First-principles data

compound  system  method  result
the first transition state in the aqueous cleavage of the Ti-N bond of Ti(OOH)(OH)2-NHTi(OH)3 (a cluster model of titanium nitride in peroxide) by HF with H3O⁺  3 further explicit waters, etchant at 1 mol/L, its parts already together, a path on which the metal first binds the new group; at this point: Ti-F forms  ωB97M-V/SMD//B3LYP-D4  Wiberg bond index (WBI) for the Ti-N bond to the departing group 0.63; IAO net charge q(Ti) of the central atom 1.50 e; IAO charge on the leaving N -0.93 e; WBI(Ti–F, forming) 0.04
intermediate in the aqueous cleavage of the Ti-N bond of Ti(OOH)(OH)2-NHTi(OH)3 (a cluster model of titanium nitride in peroxide) by HF  3 further explicit waters, etchant at 1 mol/L, a path on which the metal first binds the new group; at this point: with the bond whole and a new group other than water on the metal  ωB97M-V/SMD//B3LYP-D4  Wiberg bond index (WBI) for the Ti-N bond to the departing group 0.52; bond order (Wiberg) of the new Ti–F linkage 0.61